DFT results

Cs24Al2Si2Sb6P6Te [P-3] | r2SCAN | ρ: 3.93 g/cm^3 | atomization energy per atom: 2.33 eV/atom
BaCo2NbN3 [I4/mmm, no. 139] | r2SCAN | ρ: 6.62 g/cm^3 | energy above the convex hull of competing phases: 112 meV atom⁻¹ | atomization energy per atom: 5.26 eV/atom | DOS at the Fermi level: 0.33 per eV per atom
CsCl-type MnRh | r2SCAN+rVV10 | ρ: 9.57 g/cm^3 | energy above the convex hull of competing phases: -90 meV atom⁻¹ | atomization energy per atom: 5.04 eV/atom | DOS at the Fermi level: 0.74 per eV per atom
Co3F10 [P1, no. 1] | r2SCAN+U | ρ: 3.90 g/cm^3 | energy above the convex hull of competing phases: 43 meV atom⁻¹ | DOS at the Fermi level: 0.14 per eV per atom
Nb3Pd4C3 [P4/nmm, no. 129] | r2SCAN | ρ: 9.41 g/cm^3 | energy above the convex hull of competing phases: 96 meV atom⁻¹ | atomization energy per atom: 6.21 eV/atom | DOS at the Fermi level: 0.46 per eV per atom
InSbSiSe5 [P2_1/c, no. 14] | r2SCAN+rVV10 | ρ: 4.83 g/cm^3 | energy above the convex hull of competing phases: 7 meV atom⁻¹ | atomization energy per atom: 3.46 eV/atom
TiTaMn2 [Fm-3m, no. 225] | r2SCAN | ρ: 10.32 g/cm^3 | energy above the convex hull of competing phases: 4 meV atom⁻¹ | atomization energy per atom: 4.90 eV/atom | DOS at the Fermi level: 0.51 per eV per atom
RuNF2 [C2/m, no. 12] | r2SCAN+rVV10 | ρ: 5.61 g/cm^3 | energy above the convex hull of competing phases: -33 meV atom⁻¹ | atomization energy per atom: 4.61 eV/atom
CrAs [P4/nmm, no. 129] | r2SCAN+rVV10 | ρ: 6.39 g/cm^3 | atomization energy per atom: 3.70 eV/atom | DOS at the Fermi level: 0.319 per eV per atom [experiment: CrAs (B31 (MnP type), Pnma): density 6.81 g/cm³]
Fe8AlGe2Si8 [P4/mmm] | r2SCAN | ρ: 6.28 g/cm^3 | energy above the convex hull of competing phases: 73 meV atom⁻¹ | atomization energy per atom: 4.72 eV/atom | DOS at the Fermi level: 0.19 per eV per atom
Mn2Sn2O5 [P-1, no. 2] | r2SCAN+U+rVV10 | ρ: 5.71 g/cm^3 | energy above the convex hull of competing phases: 34 meV atom⁻¹
Cu2TiO5 [Pnnm, no. 58] | r2SCAN | ρ: 4.55 g/cm^3 | energy above the convex hull of competing phases: 151 meV atom⁻¹ | atomization energy per atom: 4.82 eV/atom